{"formula": "low-density non-crystalline InGaZnO4 (mass density 5.53 g/cm³)", "case": "O atom (bonded to 3 In and 1 Zn at 1.98 to 2.27 Å), defect-free, quenched sample 5", "xc": "r²SCAN with semicore states", "remark": "such values missed their lab check; a learned potential made the glass; the sign means little, as η is near 1", "¹⁷O C_Q [MHz]": 2.06}
{"formula": "a-In–Ga–Zn–O with cation ratio In:Ga:Zn = 1:1:2", "case": "O atom (bonded to 1 In, 1 Ga and 2 Zn at 1.82 to 2.24 Å), defect-free, quenched sample 4", "xc": "HSE06 on r²SCAN geometries", "remark": "such values missed their lab check; a learned potential made the glass", "¹⁷O C_Q [MHz]": 3.49}
{"formula": "amorphous In-Ga-Zn oxide (In:Ga:Zn = 1:3:6)", "case": "O atom (bonded to 1 Ga and 4 Zn; 3.41 Å from the defect) at an O vacancy holding two H (charge 0; as two H on metals; the missing O was bonded to 1 Ga and 3 Zn; nearest metals Ga at 1.9 Å, Zn at 2.0 Å, Zn at 2.0 Å, Zn at 2.3 Å and Ga at 3.4 Å)", "xc": "HSE06 on r²SCAN geometries", "remark": "such values missed their lab check; a learned potential made the glass", "¹⁷O C_Q [MHz]": -1.99}
{"formula": "a-In–Ga–Zn–O with cation ratio In:Ga:Zn = 2:1:1", "case": "O atom (bonded to 3 In and 1 Ga at 1.99 to 2.44 Å), defect-free, quenched sample 3", "xc": "HSE06 on r²SCAN geometries", "remark": "such values missed their lab check; a learned potential made the glass", "¹⁷O C_Q [MHz]": -2.65}
{"formula": "a-In–Ga–Zn–O with cation ratio In:Ga:Zn = 3:2:1", "case": "O atom (bonded to 1 In, 1 Ga and 1 Zn at 1.79 to 2.05 Å), defect-free, quenched sample 2", "xc": "LAK on r²SCAN geometries", "remark": "such values missed their lab check; a learned potential made the glass", "¹⁷O C_Q [MHz]": 4.87}
{"formula": "a-In–Ga–Zn–O with cation ratio In:Ga:Zn = 10:1:1", "case": "O atom (bonded to 3 In; 2.79 Å from the defect) at an O vacancy (charge +2; the missing O was bonded to 4 In; nearest metals In at 2.1 Å, In at 2.4 Å, In at 2.6 Å, In at 2.6 Å and Zn at 3.4 Å)", "xc": "HSE06 on r²SCAN geometries", "remark": "such values missed their lab check; a learned potential made the glass", "¹⁷O C_Q [MHz]": 4.64}
{"formula": "amorphous In-Ga-O with In:Ga = 1:1", "case": "O atom (bonded to 3 In and 1 Ga; 3.80 Å from the defect) at interstitial H (charge +1; as a hydroxyl; nearest metals Ga at 2.4 Å, Ga at 2.5 Å, In at 2.5 Å, In at 2.6 Å and Ga at 3.1 Å)", "xc": "HSE06 on r²SCAN geometries", "remark": "such values missed their lab check; a learned potential made the glass", "¹⁷O C_Q [MHz]": -1.30}
{"formula": "amorphous In-Ga-Zn oxide (In:Ga:Zn = 4:2:3)", "case": "O atom (bonded to 1 In, 2 Ga and 1 Zn; 3.42 Å from the defect) at an O vacancy holding one H (charge +1; as H on metal; the missing O was bonded to 2 In and 1 Ga; nearest metals Ga at 1.6 Å, In at 2.1 Å, In at 2.9 Å, In at 3.1 Å and Ga at 3.2 Å)", "xc": "LAK on r²SCAN geometries", "remark": "such values missed their lab check; a learned potential made the glass", "¹⁷O C_Q [MHz]": 1.83}
{"formula": "amorphous Ga2O3", "case": "O atom (bonded to 3 Ga; 3.30 Å from the defect) at interstitial H (charge +1; as a hydroxyl; nearest metals Ga at 2.5 Å, Ga at 2.7 Å, Ga at 2.8 Å, Ga at 2.8 Å and Ga at 2.8 Å)", "xc": "HSE06 on r²SCAN geometries", "remark": "such values missed their lab check; a learned potential made the glass", "¹⁷O C_Q [MHz]": 4.21}
{"formula": "a-In–Ga–Zn–O with cation ratio In:Ga:Zn = 1:3:2", "case": "O atom (bonded to 2 In and 1 Ga; 3.90 Å from the defect) at interstitial H (charge +1; as a hydroxyl; nearest metals Zn at 2.4 Å, Zn at 2.5 Å, In at 2.6 Å, Zn at 2.7 Å and Zn at 3.0 Å)", "xc": "HSE06 on r²SCAN geometries", "remark": "such values missed their lab check; a learned potential made the glass", "¹⁷O C_Q [MHz]": 4.92}